We ran GGA-PBEsol on Ba4Cl3F5 (Pm) (remark: doubtful: the cell and its end members may not have kept one structure) and found that its alloy formation enthalpy from the Pnma parent compounds BaF2 and BaCl2 is 48.92 meV atom⁻¹.
When orthorhombic Ba2Cl3F (Pmc2_1, No. 26) is calculated with RPBE+D3 (remark: doubtful: it includes the strain energy of another functional's geometry), the alloy formation enthalpy from the Pnma parent compounds BaF2 and BaCl2 is 11.17 meV atom⁻¹.